Q: What does transition-state theory on r2SCAN+rVV10 give for the reaction HfI4 → HfI3* + I* at a full inhibitor layer of butylphosphonic acid (bound by BuPO3H2 → PC4H10O3* + ½ H2; 5.7 per nm²) on clean ruthenium (0001) surface (at a gas pressure of 10 Pa, in a 1.57 nm² simulation cell) (remark: not checked against measurements; from a constrained structure, not a true saddle; the inhibitors move aside, over an unknown barrier; the reference layer relaxed to a lower form; with estimated vibrations)?
A: The log10 of the forward prefactor in s⁻¹ at 250 °C, with the adsorbed state as the initial state is 12.4 and the log10 of the first-order rate constant for reaction of the adsorbed species, in s⁻¹, at 250 °C is -50.0.

Q: What does transition-state theory on r2SCAN+rVV10 give for the reaction [C5H4N]* + Hf(NMe2)4 → NMe2* + [C5H4N]Hf(NMe2)3* (Hf(NMe2)4 = tetrakis(dimethylamido)hafnium) at a full inhibitor layer of pyridine (bound by pyridine → C5H4N* + ½ H2; 4.7 per nm²), less one molecule per cell, on clean tungsten (110) surface (at a gas pressure of 10 Pa, in a 1.48 nm² simulation cell) (remark: not checked against measurements; from a constrained structure, not a true saddle; the true top may be higher; with estimated vibrations)?
A: The log10 of the forward prefactor in s⁻¹ at 250 °C, with the adsorbed state as the initial state is 8.5 and the log10 of the first-order rate constant for reaction of the adsorbed species, in s⁻¹, at 250 °C is -1.7.

Q: What does transition-state theory on r2SCAN+rVV10 give for the reaction [C4H7O2]* + Ru(EtCp)2 → EtCp* + [C4H7O2]Ru(EtCp) (Ru(EtCp)2 = bis(ethylcyclopentadienyl)ruthenium) at a full inhibitor layer of butanoic acid (bound by nPrCOOH + OH* → C4H7O2* + H2O; 3.4 per nm²), less one molecule per cell, on non-crystalline SiO2 with 4.1 surface OH groups per square nanometer (at a gas pressure of 10 Pa, in a 1.45 nm² simulation cell) (remark: not checked against measurements; from a constrained structure, not a true saddle; one patch of a glass that a learned potential made; the slab has a lower form; with estimated vibrations)?
A: The log10 of the forward prefactor in s⁻¹ at 250 °C, with the adsorbed state as the initial state is 11.1 and the log10 of the first-order rate constant for reaction of the adsorbed species, in s⁻¹, at 250 °C is -27.9.

Q: What does transition-state theory on r2SCAN+rVV10 give for the reaction RuCpEt(CO)2 → RuC9H10O2* (in which the surface's Si-N bond parts; RuCpEt(CO)2 = dicarbonyl(cyclopentadienyl)(ethyl)ruthenium) at a full inhibitor layer of acetylacetone (enol) (bound by Hacac + NH2* → C5H7O2* + NH3; 3.4 per nm²) on amorphous Si3N4 with 4.3 NH2 and 4.3 NH per 100 Å² of surface (at a gas pressure of 10 Pa, in a 1.16 nm² simulation cell) (remark: not checked against measurements; from a constrained structure, not a true saddle; its edge-sharing tetrahedra may be unusually reactive; one patch of a glass that a learned potential made; the slab has a lower form; with estimated vibrations)?
A: The log10 of the forward prefactor in s⁻¹ at 250 °C, with the adsorbed state as the initial state is 11.4 and the log10 of the first-order rate constant for reaction of the adsorbed species, in s⁻¹, at 250 °C is -40.2.